Computed values

r²SCAN+rVV10 predicts that hexagonal LaBr3 (10-10) grown on cubic Si (111) has a shortest distance across of 2.46 Å. r²SCAN+rVV10 predicts that orthorhombic BaAg2 (011) grown on tetragonal AgAlSe2 (101) (remark: this method failed a lab check: work of separation) has a work of separation of 1.13 J/m². DFT (r2SCAN) gives the zirconium niobium carbide Zr3NbC4 (space group No. 221) a calculated band gap of 0.00 eV. r²SCAN with HSE06 band edges gives the CoSi2–ZnSe (001) interface (remark: this method failed a lab check: a barrier's change between two contacts on one III–V crystal; this method failed a lab check: a barrier's change between two nitrides or other such compounds on Si or Ge) an electron barrier of 1.09 eV and a hole barrier of 1.20 eV.